Calculated properties

Compound	System	Functional	q_Bader(Hf, reacting atom) at the TS [e]	q_Bader(F, reacting atom) at the TS [e]	q_Bader(Si, reacting atom) at the TS [e]	q_Bader(H, reacting atom) at the TS [e]
HfF4(100) surface	ligand transfer F* + SiHCl(CH3)2 → H* + SiFCl(CH3)2, which hands H to a top Hf atom (originally bonded to 6 F), 1.52 nm^2 surface supercell	r²SCAN+rVV10	2.83	-0.81	2.94	-0.58